Simulation summary

[r²SCAN] SrHOBr (C2/m, #12), (010) facet, 8.5 Å film: ionization potential (IP) = 6.13 eV
[SCAN+rVV10] IrPTe (Pca21), (010) surface, 12.1 Å film: ionization potential (IP) = 5.20 eV
[HSE] AgMgRbTe2, (100)-oriented film, about 9 Å thick, with Se for the outermost Te: ionization potential (IP) = 4.50 eV
[r²SCAN] ordered InP0.75Sb0.25, (11-20)-oriented film, about 11 Å thick ({110} on the underlying cubic axes), with As for the outermost Sb: ionization potential (IP) = 5.10 eV
[HSE] RbNaCdO2 (C2/c), (001) surface, 9.6 Å film: ionization potential (IP) = 4.13 eV
[r²SCAN] CsClF2 (Pnnm, #58), (010) facet, 7.6 Å film: ionization potential (IP) = 7.30 eV
[HISS] Be2SnSiP4 (I-4), (100) surface, 10.5 Å film: ionization potential (IP) = 5.31 eV
[HSE] PdS (P42/mmc), (101) surface, 15.1 Å film: ionization potential (IP) = 6.16 eV
[HSE] Ga2In6TeSe7, 2D form (remark: doubtful): ionization potential (IP) = 6.25 eV
[MS-B86bl] CsHgFCl2 (P21/m), (010) surface, 9.0 Å film (remark: doubtful: the cells may differ in a second way, such as a distortion that only some of them made, so their differences needn't come from the stated change): ionization potential (IP) = 5.93 eV
[HSE] CsO4Br (I41/amd), (001) surface, 7.4 Å film: ionization potential (IP) = 8.52 eV
[GGA-PBEsol] ordered WS1.5Te0.5, Se_S (site 2 of 3) in a sheet, 16.7% Se (remark: doubtful): ionization potential (IP) = 5.89 eV
[r²SCAN] CdHg3ZnSe5 (Imm2), (100) surface, 8.5 Å film: ionization potential (IP) = 5.63 eV
[HSE06+D3] PtSe2Br2 (C2/m), sheet, 3 layers: ionization potential (IP) = 6.46 eV
[HSE] ZnHg2Cd2Se5 (I-4m2, #119), (100) facet, 6.4 Å film: ionization potential (IP) = 5.74 eV
[GGA-PBEsol] Bi2Sb2S3Te3, 2D form: ionization potential (IP) = 5.08 eV
[r²SCAN] AlZn2NO2 (Cmc2_1, #36), (100) facet, 4.7 Å film: ionization potential (IP) = 5.57 eV
[GGA-PBEsol] BiGaO3 (R-3), (11-20) surface, 10.3 Å film: ionization potential (IP) = 6.06 eV
[r²SCAN-L] MgGeO3, (110)-oriented film, about 8 Å thick, with S for the outermost O: ionization potential (IP) = 6.00 eV
[HSE] AgCaSb (Pnma, #62), (010) facet, 6.8 Å film: ionization potential (IP) = 4.41 eV
[MS0] GaHgSbTe (R3m, #160), (11-20) facet, 6.6 Å film: ionization potential (IP) = 4.97 eV
[r²SCAN+rVV10] Cu2CaGeS4 (I-42m, #121), (100) facet, 5.8 Å film: ionization potential (IP) = 5.09 eV
[HSE06@PBE] ordered W0.5Mo0.5O3 (Pm, #6), 2D form, 2 layers (remark: doubtful): ionization potential (IP) = 9.95 eV
[PBEsol+D3(BJ)] As2Se3, 2D form: ionization potential (IP) = 5.09 eV